A Cl atom (bonded to Si, and to 2 Hf of the surface; one of 2 alike) of intact adsorbed Si2Cl6 on pristine monoclinic HfO2(001) (at a coverage of 0.95/nm²) was studied in PBEsol ΔSCF on r2SCAN+rVV10 geometries (remark: not checked against measurements; the surface is metastable, as it has a lower form; at best metastable, as a reacted form is lower), where its Cl 2p3/2 binding energy shift relative to Cl bonded to Si in gas-phase Si2Cl6 equals -1.67 eV.